According to r2SCAN+rVV10, monoclinic C$_{12}$H$_{17}$OP (P2$_{1}$) has an EFG tensor eigenvalue V$_{zz}$ for P of 1.88 ×10²¹ V/m², an EFG asymmetry parameter η at the P site of 0.90, an EFG tensor eigenvalue V$_{zz}$ for O of 8.15 ×10²¹ V/m², an EFG asymmetry parameter η at the O site of 0.10, a magnitude of e²qQ/h at the O site of 5.04 MHz and a highest nuclear quadrupole resonance frequency of oxygen of 1.51 MHz.

At the r2SCAN + SOC level, orthorhombic La$_{2}$ThSe$_{5}$ (Pnma) shows a r²SCAN energy gap with spin-orbit interaction of 1.31 eV.

According to DFT (r2SCAN), tetragonal Pd$_{2}$Cu$_{3}$Ag (P4/mmm) has an intraband plasma frequency of 5.90 eV, a root-mean-square Fermi velocity of 9.03 ×10⁵ m/s and a ρ·λ of 13.2 ×10⁻¹⁶ Ω m².

At the DFT (r2SCAN) level, Y5ScAu6 (Immm) shows an intraband plasma frequency of 4.54 eV, a root-mean-square Fermi velocity of 5.69 ×10⁵ m/s, a ρ·λ of 14.3 ×10⁻¹⁶ Ω m², a minimum plasma energy ħω_p of 4.49 eV, a largest principal value of ω$_{p}$ of 4.60 eV and a product of bulk resistivity and mean free path (ρ$_{0λ}$) along the optimal axis of 13.7 ×10⁻¹⁶ Ω m².

According to r2SCAN+U+rVV10, orthorhombic (H$_{3}$O)Fe(AsF$_{6}$)$_{2}$F (Pnma) has an electron DOS mass m$_{de}$ of 0.82 m₀, a 300 K effective density of conduction-band states N$_{C}$ of 1.9e+19 per cm³, an energy separation to the next conduction band of the same spin of 0.41 eV, a hole density-of-states effective mass of 30 m₀, an effective density of states in the valence band at 300 K of 4.2e+21 per cm³ and an energy separation to the next valence band of the same spin of 0.00 eV.

According to hybrid DFT (HSE06), strontium uranium selenide (Sr2USe4) (#55) has a computed direct gap E$_{g}$^dir of 2.57 eV.

At the DFT (r2SCAN) level, Sr2MgMoO6 (I4/m) shows an effective mass of conduction electrons within the a–b plane of 1.6 m₀ and an electron effective mass along c of 0.92 m₀.

According to DFT (r2SCAN), monoclinic Sc$_{6}$HfZr$_{5}$ (C2/m) has a shortest Sc–Sc bond length of 3.18 Å, a d$_{NN}$(Hf–Zr) of 3.19 Å and a shortest Zr–Zr bond length of 3.19 Å.

At the DFT (r2SCAN) level, trigonal La$_{2}$Pd$_{4}$GaAl (P$\bar{3}$m1) shows an incompressibility of 91 GPa.

At the r2SCAN+U level, trigonal ZnNiCoF$_{6}$ (P$\bar{3}$1c) shows a net spin moment of 0.11 μB per atom.

At the DFT (r2SCAN) level, CaAgAu (Pnma) shows an imaginary dielectric function ε$_{2}$ (interband only) at 3 eV of 4.9 and an imaginary dielectric function ε$_{2}$ (interband only) at 5 eV of 4.7.

At the DFT (r2SCAN) level, orthorhombic Mg$_{2}$RhAg$_{2}$ (Cmmm) shows a worst-axis ρ$_{0λ}$ of 14.5 ×10⁻¹⁶ Ω m².